Formula & System & Theory & Remark & CTL (0/-2) relative to the o-Hf$_{0.5}$Zr$_{0.5}$O$_{2}$ VBM [eV] & E$_{CBM}$(orthorhombic Hf$_{0.5}$Zr$_{0.5}$O$_{2}$) − ε(0/-2) [eV] & E$_{t}$ − E$_{v}$ (0/-2), a-Al$_{2}$O$_{3}$ [eV] & E$_{C}$ − E$_{t}$ (0/-2, a-Al$_{2}$O$_{3}$) [eV] \\
\hline
oxygen interstitial near the interface between orthorhombic Hf$_{0.5}$Zr$_{0.5}$O$_{2}$(100) and amorphous Al$_{2}$O$_{3}$ & within amorphous Al$_{2}$O$_{3}$, 2.4 Å off interface 1, attached to 4 Al in charge state q = 0, to 3 Al in charge state q = -2 & HSE & one site in one model; not converged with the cell's size; this method missed its lab check & 2.44 & 3.13 & 2.02 & 3.42 \\